Simulation summary

## NaCl-type YSb(110), 10.8 Å slab
rev-vdW-DF2 results
theoretical bandgap: 0.0 eV

## cadmoselite (CdSe), (10-10) slab, 7.5 Å slab
HSE06@PBE results
theoretical bandgap: 2.1 eV
experiment: bulk CdSe (hexagonal, P63mc): band gap = 1.8 eV